Computed values

Ag₆ZrMg₅ (Immm, No. 71) by DFT (r2SCAN) → states at the Fermi level per eV per atom of its element (Zr 4d) 1.96, states at the Fermi level per eV per atom of its element (Ag 4d) 0.046
Cu3Au-type InLa₃ by DFT (r2SCAN) → states at the Fermi level per eV per atom of its element (La 5d) 1.17, states at the Fermi level per eV per atom of its element (La 4f) 0.12, states at the Fermi level per eV per atom of its element (In 5s) 0.007, states at the Fermi level per eV per atom of its element (In 5p) 0.62
Pt₂Y₃ (P3̄m1, No. 164) by DFT (r2SCAN) → states at the Fermi level per eV per atom of its element (Y 4d) 0.47, states at the Fermi level per eV per atom of its element (Pt 5d) 0.094
CaRuRhAs2 (I-4m2) by DFT (r2SCAN) → states at the Fermi level per eV per atom of its element (Ca 3d) 0.32, states at the Fermi level per eV per atom of its element (Ru 4d) 0.49, states at the Fermi level per eV per atom of its element (Rh 4d) 0.28, states at the Fermi level per eV per atom of its element (As 4s) 0.037, states at the Fermi level per eV per atom of its element (As 4p) 0.25
CaPdAl (Pnma) by DFT (r2SCAN) → states at the Fermi level per eV per atom of its element (Ca 3d) 0.30, states at the Fermi level per eV per atom of its element (Pd 4d) 0.16, states at the Fermi level per eV per atom of its element (Al 3p) 0.59
Pu₂UF₈ (C2/m, No. 12) by r2SCAN+U → states at the Fermi level per eV per atom of its element (U 6d) 0.056, states at the Fermi level per eV per atom of its element (U 5f) 0.069, states at the Fermi level per eV per atom of its element (Pu 6d) 0.039, states at the Fermi level per eV per atom of its element (Pu 5f) 4.56, states at the Fermi level per eV per atom of its element (F 2p) 0.026
Pd₂NdGe₂ (I4/mmm, No. 139) by DFT (r2SCAN) → states at the Fermi level per eV per atom of its element (Nd 5d) 0.71, states at the Fermi level per eV per atom of its element (Pd 4d) 0.35, states at the Fermi level per eV per atom of its element (Ge 4s) 0.050, states at the Fermi level per eV per atom of its element (Ge 4p) 0.36
In₃PtCa (I4mm, No. 107) by DFT (r2SCAN) → states at the Fermi level per eV per atom of its element (Ca 3d) 0.33, states at the Fermi level per eV per atom of its element (Pt 5d) 0.29, states at the Fermi level per eV per atom of its element (In 5s) 0.060, states at the Fermi level per eV per atom of its element (In 5p) 0.46
Ga₄Zn₄Mg (I4/mmm, No. 139) by DFT (r2SCAN) → states at the Fermi level per eV per atom of its element (Zn 3d) 0.009, states at the Fermi level per eV per atom of its element (Ga 4s) 0.12, states at the Fermi level per eV per atom of its element (Ga 4p) 0.31
YPdCuSn (F-43m) by DFT (r2SCAN) → states at the Fermi level per eV per atom of its element (Y 4d) 0.57, states at the Fermi level per eV per atom of its element (Pd 4d) 0.17, states at the Fermi level per eV per atom of its element (Cu 3d) 0.088, states at the Fermi level per eV per atom of its element (Sn 5s) 0.021, states at the Fermi level per eV per atom of its element (Sn 5p) 0.27
Au₃NbTi₄ (P4/mmm, No. 123) by DFT (r2SCAN) → states at the Fermi level per eV per atom of its element (Ti 3d) 1.16, states at the Fermi level per eV per atom of its element (Nb 4d) 0.86, states at the Fermi level per eV per atom of its element (Au 5d) 0.12
Ba₃Si₄ (Immm, No. 71) by DFT (r2SCAN) → states at the Fermi level per eV per atom of its element (Ba 5d) 0.73, states at the Fermi level per eV per atom of its element (Si 3p) 0.27
CrMoW (Amm2, No. 38) by DFT (r2SCAN) → states at the Fermi level per eV per atom of its element (W 5d) 0.30, states at the Fermi level per eV per atom of its element (Mo 4d) 0.37, states at the Fermi level per eV per atom of its element (Cr 3d) 0.48
A15 IrNb₃ by DFT (r2SCAN) → states at the Fermi level per eV per atom of its element (Nb 4d) 0.55, states at the Fermi level per eV per atom of its element (Ir 5d) 0.32
ZrPt6Ga (P4/mmm) by DFT (r2SCAN) → states at the Fermi level per eV per atom of its element (Zr 4d) 0.18, states at the Fermi level per eV per atom of its element (Pt 5d) 0.55, states at the Fermi level per eV per atom of its element (Ga 4s) 0.040, states at the Fermi level per eV per atom of its element (Ga 4p) 0.14
YRhSn3 (I4mm) by DFT (r2SCAN) → states at the Fermi level per eV per atom of its element (Y 4d) 0.38, states at the Fermi level per eV per atom of its element (Rh 4d) 0.29, states at the Fermi level per eV per atom of its element (Sn 5s) 0.052, states at the Fermi level per eV per atom of its element (Sn 5p) 0.21
IrNiLa (Imma, No. 74) by DFT (r2SCAN) → states at the Fermi level per eV per atom of its element (La 5d) 0.50, states at the Fermi level per eV per atom of its element (La 4f) 0.068, states at the Fermi level per eV per atom of its element (Ni 3d) 0.65, states at the Fermi level per eV per atom of its element (Ir 5d) 0.48
Ca2Au3Sn5 (Cmc21) by DFT (r2SCAN) → states at the Fermi level per eV per atom of its element (Ca 3d) 0.24, states at the Fermi level per eV per atom of its element (Au 5d) 0.088, states at the Fermi level per eV per atom of its element (Sn 5s) 0.093, states at the Fermi level per eV per atom of its element (Sn 5p) 0.37
GaPt₆Sc (P4/mmm, No. 123) by DFT (r2SCAN) → states at the Fermi level per eV per atom of its element (Sc 3d) 0.12, states at the Fermi level per eV per atom of its element (Pt 5d) 0.77, states at the Fermi level per eV per atom of its element (Ga 4s) 0.032, states at the Fermi level per eV per atom of its element (Ga 4p) 0.11
YbMo6S8 (R-3) by DFT (r2SCAN) → states at the Fermi level per eV per atom of its element (Yb 5d) 0.14, states at the Fermi level per eV per atom of its element (Yb 4f) 3.89, states at the Fermi level per eV per atom of its element (Mo 4d) 0.89, states at the Fermi level per eV per atom of its element (S 3p) 0.27
Pd2CuGa8 (C2/m) by DFT (r2SCAN) → states at the Fermi level per eV per atom of its element (Pd 4d) 0.14, states at the Fermi level per eV per atom of its element (Cu 3d) 0.097, states at the Fermi level per eV per atom of its element (Ga 4s) 0.066, states at the Fermi level per eV per atom of its element (Ga 4p) 0.19
Mo₃V₆Nb (P2₁/m, No. 11) by DFT (r2SCAN) → states at the Fermi level per eV per atom of its element (Nb 4d) 0.76, states at the Fermi level per eV per atom of its element (V 3d) 1.02, states at the Fermi level per eV per atom of its element (Mo 4d) 0.49
PrRhSi2 (Cmcm) by DFT (r2SCAN) → states at the Fermi level per eV per atom of its element (Pr 5d) 0.60, states at the Fermi level per eV per atom of its element (Rh 4d) 0.37, states at the Fermi level per eV per atom of its element (Si 3p) 0.28
Pt₂LiK₂O₆ (C2/m, No. 12) by DFT (r2SCAN) → states at the Fermi level per eV per atom of its element (Pt 5d) 1.06, states at the Fermi level per eV per atom of its element (O 2p) 0.50
Mn₃Cr₃B₄ (Amm2, No. 38) by DFT (r2SCAN) → states at the Fermi level per eV per atom of its element (Cr 3d) 0.64, states at the Fermi level per eV per atom of its element (Mn 3d) 0.47, states at the Fermi level per eV per atom of its element (B 2p) 0.048
Zn₃AuIr₂Y₃ (P6̄2m, No. 189) by DFT (r2SCAN) → states at the Fermi level per eV per atom of its element (Y 4d) 0.71, states at the Fermi level per eV per atom of its element (Ir 5d) 0.30, states at the Fermi level per eV per atom of its element (Au 5d) 0.048, states at the Fermi level per eV per atom of its element (Zn 3d) 0.005
GaMo₈Nb₂ (C2/m, No. 12) by DFT (r2SCAN) → states at the Fermi level per eV per atom of its element (Nb 4d) 0.54, states at the Fermi level per eV per atom of its element (Mo 4d) 0.60, states at the Fermi level per eV per atom of its element (Ga 4s) 0.022, states at the Fermi level per eV per atom of its element (Ga 4p) 0.27
Ga₆AgSc (Cmmm, No. 65) by DFT (r2SCAN) → states at the Fermi level per eV per atom of its element (Sc 3d) 0.69, states at the Fermi level per eV per atom of its element (Ag 4d) 0.060, states at the Fermi level per eV per atom of its element (Ga 4s) 0.098, states at the Fermi level per eV per atom of its element (Ga 4p) 0.26
AlZn₂Ag (R3̄m, No. 166) by DFT (r2SCAN) → states at the Fermi level per eV per atom of its element (Ag 4d) 0.031, states at the Fermi level per eV per atom of its element (Zn 3d) 0.007, states at the Fermi level per eV per atom of its element (Al 3p) 0.28
V₃Ag₂SeS₆ (Amm2, No. 38) by DFT (r2SCAN) → states at the Fermi level per eV per atom of its element (Ag 4d) 0.003, states at the Fermi level per eV per atom of its element (V 3d) 0.14, states at the Fermi level per eV per atom of its element (Se 4p) 0.029, states at the Fermi level per eV per atom of its element (S 3p) 0.011
Al₁₄Ta (P4₂/mnm, No. 136) by DFT (r2SCAN) → states at the Fermi level per eV per atom of its element (Ta 5d) 0.68, states at the Fermi level per eV per atom of its element (Al 3p) 0.23
NiY₃B₇ (Cmcm, No. 63) by DFT (r2SCAN) → states at the Fermi level per eV per atom of its element (Y 4d) 0.52, states at the Fermi level per eV per atom of its element (Ni 3d) 0.72, states at the Fermi level per eV per atom of its element (B 2p) 0.18